Task: estimate the AM05 result for Ce7Ni3 in P6_3mc, hexagonal.
Answer: net magnetic moment μ 0.00 μB/atom

Task: estimate the BLYP result for PbFeO(BO3) in Pnma, orthorhombic (remark: in its own antiferromagnetic order).
Answer: net magnetic moment μ 0.00 μB/atom

Q: What does BLYP give for cubic perovskite KMnF3 (remark: in its own antiferromagnetic order)?
A: The net magnetic moment μ is 0.00 μB/atom.

Task: estimate the DFT-PBE result for Fe2BP3O12 in P6_3/m, hexagonal (remark: in its own antiferromagnetic order).
Answer: net magnetic moment μ 0.00 μB/atom